{"compound": "PCl₃ on a clean germanium (100) surface, p(2×2) reconstruction with asymmetric (buckled) dimers", "system": "molecular adsorption, coverage 0.78 nm⁻²", "method": "r2SCAN+rVV10", "remark": "at best metastable, as a reacted form is lower in r2SCAN+rVV10", "shortest P-Ge bond length between adsorbate and surface [Å]": 2.38, "largest P-Cl bond length change upon adsorption [Å]": -0.032}